a-InGaZnO4, O atom (neighbours Ga at 1.87 Å (which has 4 O), Zn at 1.96 Å (4 O), Zn at 2.14 Å (4 O), Ga at 2.24 Å (5 O)), quenched structure 6, no defects, broadening of 1 eV, energy axis shifted so the ZnO peak matches experiment | r²SCAN with a full core hole (remark: such values missed their lab check; a learned potential made the glass) | oxygen K-edge XAS onset (0.25 Mb cross-section threshold): 532.43 eV | spectral centroid Ec of the oxygen K-edge absorption in the range 528 to 548 eV: 538.27 eV | position of the 1st of 3 absorption peaks at the O K edge: 534.5 eV | E_peak (O K-edge XAS, 2nd of 3 peaks): 538.4 eV | oxygen K-edge NEXAFS peak position (3rd peak out of 3): 544.2 eV